Computed values

(101)-oriented alpha-cristobalite SiO2 with 4.9 Q3 Si-OH surface sites per nm², band of the bend of CH bonded to two C and Ir (mixed with the skeletal bend at CH bonded to two C and Ir; the 2nd highest in wavenumber of 5 such; one mode per cell) at the reacting site after the step O-H* + Ir(MeCp)(chd) → O-Ir(chd)* + MeCpH (chd = 1,3-cyclohexadiene), 1.6 nm² cell by r2SCAN+rVV10 (remark: such values missed their lab check in r2SCAN+rVV10; the product may have lower forms) -> harmonic wavenumber 1038 1/cm